Calculated properties

With r²SCAN, we obtain for WTiO4 (Cmmm) (+2% uniaxial strain along [010]) a D(E) averaged from about 0.2 eV below to about 0.2 eV above EF of 0.571 states/eV per atom.